First-principles data

Compound  Space group  Functional  Result
K2PtH4  I4/mmm  HSE06  computed band gap 3.8 eV
Sr3Ni2Au6Sn3  #12  PBE  average volume per atom 23 Å³ per atom
CuCoAl2  #123  revPBE  formation enthalpy -0.4 eV per atom
Eu3PBi  #187  PET-OMat-S (machine-learned potential)  average volume per atom 40 Å³ per atom